## amorphous TiO2, one Ar atom, at one cell's bottleneck, centred 1.16 Å from the nearest atom of the undisturbed glass, closest contact Ar to Ti 2.50 Å
rev-vdW-DF2 on r²SCAN+rVV10 geometries results
remark: not checked against measurements; a learned potential made the glass; bonds of the glass change; the gas only turns or shifts at the saddle; the barrier is only a lower bound for its path; a lower path may be missing
permeation barrier (highest point on the lowest-barrier path through the glass, relative to the free gas): 4.40 eV
diffusion energy barrier ΔE_diff (top of the easiest pathway through the glass, with the lowest-energy site as zero): 3.36 eV

## Si32C16O48H32 model of organosilicate glass (SiCOH) in which one bridge in four is CH2, one CO2 molecule, in the ring of 7 Si and 7 O atoms forming one cell's bottleneck, centred 2.45 Å from the nearest atom of the undisturbed network, closest approach 2.58 Å (O to H)
PBE0-D3(BJ) on r²SCAN+rVV10 geometries results
remark: not checked against measurements; the glass is a bond-switching model
permeation barrier (highest point on the lowest-barrier path through the glass, relative to the free gas): 0.20 eV
diffusion energy barrier ΔE_diff (top of the easiest pathway through the glass, with the lowest-energy site as zero): 0.59 eV

## amorphous phase of AlN, one Ne atom, bottleneck in one glass cell, ring composition 4 Al + 4 N, center-to-nearest-atom distance 1.68 Å in the unperturbed host, shortest contact r(Ne···Al) = 2.04 Å
PBE0-D3(BJ) on r²SCAN+rVV10 geometries results
remark: not checked against measurements; a learned potential made the glass; bonds of the glass change
permeation barrier (highest point on the lowest-barrier path through the glass, relative to the free gas): 3.93 eV
diffusion energy barrier ΔE_diff (top of the easiest pathway through the glass, with the lowest-energy site as zero): 2.66 eV

## amorphous phase of Si3N4, one Ne atom, bottleneck of one cell, ring = 6 Si + 6 N, d(bottleneck center–nearest atom) = 1.69 Å in the unperturbed host, guest–host d_min = 2.15 Å for Ne···N
r²SCAN+rVV10 results
remark: not checked against measurements; a learned potential made the glass; bonds of the glass change; the top is approximate, as no saddle converged
permeation barrier (highest point on the lowest-barrier path through the glass, relative to the free gas): 4.45 eV
diffusion energy barrier ΔE_diff (top of the easiest pathway through the glass, with the lowest-energy site as zero): 4.32 eV
ZPVE contribution to the permeation energy barrier: 0.05 eV

## hydrogen-free silicon oxycarbide glass with 9 atomic percent carbon (simulated as Si42C10O64), one HF molecule, diffusion bottleneck of a single cell, in an Si13C1O12 ring, centered 2.87 Å from the closest atom of the guest-free glass, closest contact d(H–O) = 2.29 Å
r²SCAN on r²SCAN+rVV10 geometries results
remark: not checked against measurements; the glass is a bond-switching model; for the intact gas, which may also react with the glass; a lower path may be missing
permeation barrier (highest point on the lowest-barrier path through the glass, relative to the free gas): -0.15 eV
diffusion energy barrier ΔE_diff (top of the easiest pathway through the glass, with the lowest-energy site as zero): 0.26 eV

## a-SiN:H with 20 at.% H (Si44N62H26 model), one CH4 molecule, in the ring of 6 Si and 6 N atoms forming one cell's bottleneck, centred 1.58 Å from the nearest atom of the undisturbed network, closest approach 1.75 Å (H to H)
rev-vdW-DF2 on r²SCAN+rVV10 geometries results
remark: not checked against measurements; the glass is a bond-switching model
permeation barrier (highest point on the lowest-barrier path through the glass, relative to the free gas): 4.18 eV
diffusion energy barrier ΔE_diff (top of the easiest pathway through the glass, with the lowest-energy site as zero): 3.54 eV

## borophosphosilicate glass with three B and two P to 14 Si (modelled as Si28B6P4O75), one NO molecule, at one cell's bottleneck, in a ring of 5 Si, 3 B, 2 P and 10 O atoms, centred 1.93 Å from the nearest atom of the undisturbed glass, closest contact N to O 2.33 Å
r²SCAN on r²SCAN+rVV10 geometries results
remark: not checked against measurements; the glass is a bond-switching model; the search can miss sites where the gas takes an electron or reacts
permeation barrier (highest point on the lowest-barrier path through the glass, relative to the free gas): 0.94 eV
diffusion energy barrier ΔE_diff (top of the easiest pathway through the glass, with the lowest-energy site as zero): 1.09 eV

## borosilicate glass with four B to 15 Si (modelled as Si30B8O72), one H2 molecule, at one cell's bottleneck, in a ring of 7 Si, 3 B and 10 O atoms, centred 2.49 Å from the nearest atom of the undisturbed glass, closest contact H to O 2.40 Å
r²SCAN+rVV10 results
remark: not checked against measurements; the glass is a bond-switching model; one of the path's saddles is unconfirmed, so the barrier may be too low
permeation barrier (highest point on the lowest-barrier path through the glass, relative to the free gas): 0.09 eV
diffusion energy barrier ΔE_diff (top of the easiest pathway through the glass, with the lowest-energy site as zero): 0.21 eV
ZPVE contribution to the permeation energy barrier: 0.09 eV

## methylated silica glass (SiCOH) with three Si atoms per methyl group (simulation cell Si30C10O55H30), one CO molecule, in the ring of 12 Si and 12 O atoms forming one cell's bottleneck, centred 1.68 Å from the nearest atom of the undisturbed network, closest approach 2.33 Å (O to H)
r²SCAN+rVV10 results
remark: not checked against measurements; the glass is a bond-switching model
permeation barrier (highest point on the lowest-barrier path through the glass, relative to the free gas): 0.29 eV
diffusion energy barrier ΔE_diff (top of the easiest pathway through the glass, with the lowest-energy site as zero): 0.54 eV
ZPVE contribution to the permeation energy barrier: 0.04 eV

## hydrogenated amorphous silicon carbonitride (SiCN:H) with 39% H (modelled as Si36N22C28H54), one NO molecule, at one cell's bottleneck, in a ring of 12 Si, 5 C and 7 N atoms, centred 1.37 Å from the nearest atom of the undisturbed glass, closest contact O to H 2.02 Å
PBE0-D3(BJ) on r²SCAN+rVV10 geometries results
remark: not checked against measurements; the glass is a bond-switching model; the search can miss sites where the gas takes an electron or reacts; the top is approximate, as no saddle converged
permeation barrier (highest point on the lowest-barrier path through the glass, relative to the free gas): 1.10 eV
diffusion energy barrier ΔE_diff (top of the easiest pathway through the glass, with the lowest-energy site as zero): 1.41 eV

## bond-switching model of amorphous SiO2 at normal density, one N2 molecule, bottleneck of one cell, ring = 8 Si + 8 O, d(bottleneck center–nearest atom) = 2.03 Å in the unperturbed host, guest–host d_min = 2.52 Å for N···O
rev-vdW-DF2 on r²SCAN+rVV10 geometries results
remark: the same calculation in r2SCAN+rVV10 missed its lab check on average over such films; the glass is a bond-switching model; the top is approximate, as no saddle converged
permeation barrier (highest point on the lowest-barrier path through the glass, relative to the free gas): 1.06 eV
diffusion energy barrier ΔE_diff (top of the easiest pathway through the glass, with the lowest-energy site as zero): 1.31 eV

## organosilicate glass (SiCOH) with one methyl group to each Si (modelled as Si22C22O33H66), one CH4 molecule, at one cell's bottleneck, centred 1.88 Å from the nearest atom of the undisturbed glass, closest contact H to H 2.06 Å
rev-vdW-DF2 on r²SCAN+rVV10 geometries results
remark: not checked against measurements; the glass is a bond-switching model; what the saddle joins is unconfirmed; the top is approximate, as no saddle converged
permeation barrier (highest point on the lowest-barrier path through the glass, relative to the free gas): 0.36 eV
diffusion energy barrier ΔE_diff (top of the easiest pathway through the glass, with the lowest-energy site as zero): 0.61 eV

## amorphous SiOCN containing 11 atomic percent hydrogen (modeled as Si40O40N18C10H14), one Kr atom
r²SCAN on r²SCAN+rVV10 geometries results
remark: not checked against measurements; the glass is a bond-switching model
gas permeation barrier, taken as the maximum insertion energy along the easiest path through the glass with respect to the free gas (median of 5 supercells): 1.80 eV
activation energy for diffusion, from the most stable site to the top of the easiest path through the glass (median of 5 cells): 1.87 eV

## amorphous phase of ZrO2, one Ar atom, bottleneck of one cell, ring = 5 Zr + 5 O, d(bottleneck center–nearest atom) = 1.39 Å in the unperturbed host, guest–host d_min = 2.55 Å for Ar···O
r²SCAN on r²SCAN+rVV10 geometries results
remark: not checked against measurements; a learned potential made the glass; bonds of the glass change; a lower path may be missing
permeation barrier (highest point on the lowest-barrier path through the glass, relative to the free gas): 5.83 eV
diffusion energy barrier ΔE_diff (top of the easiest pathway through the glass, with the lowest-energy site as zero): 3.64 eV

## amorphous phase of Si2N2O, one Ne atom, passing through a ring of 5 Si, 4 N and 1 O at one cell's bottleneck, centered 2.07 Å from the nearest atom of the glass before gas insertion, closest approach Ne to N 2.31 Å
PBE0-D3(BJ) on r²SCAN+rVV10 geometries results
remark: not checked against measurements; a learned potential made the glass
permeation barrier (highest point on the lowest-barrier path through the glass, relative to the free gas): 1.91 eV
diffusion energy barrier ΔE_diff (top of the easiest pathway through the glass, with the lowest-energy site as zero): 1.82 eV

## amorphous Al2SiO5, one N2 molecule, at one cell's bottleneck, in a ring of 3 Al, 3 Si and 6 O atoms, centred 1.95 Å from the nearest atom of the undisturbed glass, closest contact N to O 2.25 Å
rev-vdW-DF2 on r²SCAN+rVV10 geometries results
remark: not checked against measurements; a learned potential made the glass; bonds of the glass change; the top is approximate, as no saddle converged
permeation barrier (highest point on the lowest-barrier path through the glass, relative to the free gas): 3.22 eV

## amorphous phase of Nb2O5, one Ne atom, bottleneck of one cell, ring = 5 Nb + 5 O, d(bottleneck center–nearest atom) = 2.02 Å in the unperturbed host, guest–host d_min = 2.32 Å for Ne···O
rev-vdW-DF2 on r²SCAN+rVV10 geometries results
remark: not checked against measurements; a learned potential made the glass; the top is approximate, as no saddle converged
permeation barrier (highest point on the lowest-barrier path through the glass, relative to the free gas): 1.22 eV
diffusion energy barrier ΔE_diff (top of the easiest pathway through the glass, with the lowest-energy site as zero): 1.20 eV

## amorphous HfO2, one Ar atom, at one cell's bottleneck, in a ring of 5 Hf and 5 O atoms, centred 1.59 Å from the nearest atom of the undisturbed glass, closest contact Ar to O 2.48 Å
r²SCAN+rVV10 results
remark: not checked against measurements; a learned potential made the glass; bonds of the glass change; a lower path may be missing
permeation barrier (highest point on the lowest-barrier path through the glass, relative to the free gas): 5.35 eV
diffusion energy barrier ΔE_diff (top of the easiest pathway through the glass, with the lowest-energy site as zero): 3.22 eV
ZPVE contribution to the permeation energy barrier: 0.03 eV

## amorphous phase of Zr2Al2O7, one He atom, in one cell's bottleneck window, ringed by 2 Al, 2 Zr and 4 O, centered 1.59 Å from the nearest glass atom before guest insertion, minimum He–Al separation 1.74 Å
r²SCAN+rVV10 results
remark: not checked against measurements; a learned potential made the glass; bonds of the glass change
permeation barrier (highest point on the lowest-barrier path through the glass, relative to the free gas): 2.03 eV
diffusion energy barrier ΔE_diff (top of the easiest pathway through the glass, with the lowest-energy site as zero): 1.55 eV
ZPVE contribution to the permeation energy barrier: 0.09 eV

## silicon (amorphous, hydrogenated, 10 at.% H, cell formula H12Si108), one Ne atom, at the bottleneck of one cell, 16-membered Si ring, centered 1.38 Å from the nearest atom of the unperturbed glass, shortest contact Ne–H 2.00 Å
PBE0-D3(BJ) on r²SCAN+rVV10 geometries results
remark: not checked against measurements; a learned potential made the glass
permeation barrier (highest point on the lowest-barrier path through the glass, relative to the free gas): 0.96 eV
diffusion energy barrier ΔE_diff (top of the easiest pathway through the glass, with the lowest-energy site as zero): 0.93 eV

## SiO2 (amorphous, Si:OH = 6:1, model formula Si36O75H6), one CO molecule, bottleneck of one cell, ring = 6 Si + 6 O, d(bottleneck center–nearest atom) = 1.93 Å in the unperturbed host, guest–host d_min = 2.47 Å for C···O
PBE0-D3(BJ) on r²SCAN+rVV10 geometries results
remark: not checked against measurements; the glass is a bond-switching model
permeation barrier (highest point on the lowest-barrier path through the glass, relative to the free gas): 1.46 eV
diffusion energy barrier ΔE_diff (top of the easiest pathway through the glass, with the lowest-energy site as zero): 1.79 eV

## amorphous SiBCN containing 8 atomic percent hydrogen (modeled as Si28B24N54C8H10), one Ar atom, one cell's bottleneck, 4 Si/4 B/2 C/6 N ring, center 1.71 Å from nearest pristine-glass atom, min. contact 2.22 Å (Ar–H)
rev-vdW-DF2 on r²SCAN+rVV10 geometries results
remark: not checked against measurements; the glass is a bond-switching model
permeation barrier (highest point on the lowest-barrier path through the glass, relative to the free gas): 1.48 eV
diffusion energy barrier ΔE_diff (top of the easiest pathway through the glass, with the lowest-energy site as zero): 1.76 eV

## hydrogenated a-C containing 36 atom % H (C96H54 supercell), one Ne atom, at the migration bottleneck of one glass model, centred 1.89 Å from the nearest atom before gas insertion, tightest contact 1.99 Å from guest Ne to host H
PBE0-D3(BJ) on r²SCAN+rVV10 geometries results
remark: not checked against measurements; the glass is a bond-switching model
permeation barrier (highest point on the lowest-barrier path through the glass, relative to the free gas): 0.49 eV
diffusion energy barrier ΔE_diff (top of the easiest pathway through the glass, with the lowest-energy site as zero): 0.57 eV

## a-BN (sp²), one Ar atom, bottleneck in one glass cell, ring composition 8 B + 8 N, center-to-nearest-atom distance 1.28 Å in the unperturbed host, shortest contact r(Ar···B) = 2.43 Å
r²SCAN on r²SCAN+rVV10 geometries results
remark: not checked against measurements; the glass is a bond-switching model; bonds of the glass change
permeation barrier (highest point on the lowest-barrier path through the glass, relative to the free gas): 3.70 eV
diffusion energy barrier ΔE_diff (top of the easiest pathway through the glass, with the lowest-energy site as zero): 3.71 eV